Simulation summary

Calculations on CaPdS2O (No. 63) (on the lattice of SrPdS2O) with DFT-PBEsol yield a DOS near EF (about ±0.2 eV) of 0.474 states/eV per atom.